DFT results

[r2SCAN+rVV10] TiNi7 intermetallic (Fm-3m, cubic): density of states within about 0.4 eV of the Fermi level = 0.950 states/eV per atom, spin polarisation near the Fermi level = -64.49 %, largest spin moment on one atom = 0.977 μB
[hybrid DFT (HSE06)] strontium rhodium palladium germanide (Sr2Rh3PdGe4) (P-4m2, tetragonal), neutral Rh vacancy (5-fold site), supercell size: 30 atoms: density of states within about 0.4 eV of the Fermi level = 0.480 states/eV per atom
[rev-vdW-DF2] Sc2PdCu intermetallic (Fm-3m, cubic), neutral Pd vacancy, supercell size: 32 atoms: density of states within about 0.4 eV of the Fermi level = 0.819 states/eV per atom
[DFT (LDA)] 1T-VSe2, Zr-for-vanadium substitution, substituted fraction x = 1/9 (remark: not the ground state; doubtful): density of states within about 0.4 eV of the Fermi level = 0.673 states/eV per atom
[DFT (r2SCAN)] hafnium titanium tin sulfide (HfTi2SnS8) (C2/m, monoclinic): density of states within about 0.4 eV of the Fermi level = 0.130 states/eV per atom
[DFT (r2SCAN)] La2IrPt3Ga4 intermetallic (P-4m2, tetragonal), neutral interstitial H atom, supercell size: 30 atoms: density of states within about 0.4 eV of the Fermi level = 0.513 states/eV per atom
[r2SCAN+SOC] V3Co intermetallic (Pm-3n, cubic), Re-for-Co substitution, substituted fraction x = 1/8: density of states within about 0.4 eV of the Fermi level = 0.865 states/eV per atom
[DFT-PBEsol] Y8C4Bi (C2/m, monoclinic), neutral C vacancy (site 1 of 2), supercell size: 26 atoms: density of states within about 0.4 eV of the Fermi level = 0.807 states/eV per atom